Compound, Space group, System, Method, Remark, Maximum site-projected spin moment [μB]
Ba2CoB2O6, C2/m, "(100) surface plane, 12.5-Å-thick slab", r²SCAN+rVV10, not the ground state, 2.663
Cs2CuMnCl6 (cesium copper manganese chloride), I4/mmm, "(100) surface plane, 14.4-Å-thick slab", r²SCAN, -, 4.376